Calculated properties

We ran LAK on a Cu-for-Ni substitution (Cu_Ni) (site 2 of 2) in CoNi₃Si₈ (Pmmm) (substitution level 1/6) and found that its average DOS within approximately ±0.4 eV of the Fermi level is 0.219 states/eV per atom.
We ran rev-vdW-DF2 on a sheet of CoSBr (Pmmn) (1 layer) and found that its average distance from each atom to its closest neighbor is 2.286 Å, its vertical height h between the lowest and highest atoms is 5.426 Å, its unit cell dimension a is 3.376 Å and its b-axis lattice constant is 4.383 Å.
When V2AlC MAX phase (P63/mmc) is calculated with DFT-PBEsol, the average DOS within approximately ±0.4 eV of the Fermi level is 0.549 states/eV per atom.
We ran DFT-PBEsol on InGa₂P₃ (I-4m2) and found that its unit cell dimension a is 3.938 Å and its c is 16.83 Å.
We ran DFT-PBE on a (110) slab of nickel monoaluminide (approximately 12 Å thick) and found that its E_vac − EF is 4.78 eV.
We ran DFT-PBEsol on ordered In₀.₅Ga₀.₂₅Al₀.₂₅Sb₀.₃₇₅As₀.₆₂₅ (Amm2) and found that its E_form is -0.18 eV atom⁻¹.
We ran DFT-PBE on a (11-20)-oriented B₂NP surface (P3m1) (4.3 Å thin film) (remark: doubtful: it includes the strain energy of another functional's geometry) and found that its surface energy is 0.40 J/m^2.
When a Sb-for-Bi substitution (Sb_Bi) (site 1 of 3) in Bi₃V₃N₈ (Pm) (substitution level 1/6) is calculated with DFT (LDA), the unit cell dimension a is 7.483 Å, the b-axis lattice constant is 3.276 Å, the c is 8.678 Å, the mean distance between the dopant and its 3 nearest neighbours is 2.100 Å and the change in average atomic volume is -0.157 %.
We ran DFT-PBEsol on ordered CdS₀.₂Te₀.₈ (R3m) and found that its E_form is -0.39 eV atom⁻¹.
When a (001)-oriented caesium triiodide surface (Pnma) (5.2 Å thin film) is calculated with DFT-PBE, the surface energy is 0.05 J/m^2.
When H₄FeO₂Cl₂ (C2/m) is calculated with PBEsol+U (remark: doubtful: it relaxed to a cell whose proportions differ from the given one's by over 8%), the maximum spin magnetic moment on a single atom is 3.704 Bohr magnetons.
When an Y-for-Sr substitution (Y_Sr) in SrPt₂ (Fd-3m) (substitution level 1/8) is calculated with DFT-PBEsol, the average DOS within approximately ±0.4 eV of the Fermi level is 0.582 states/eV per atom.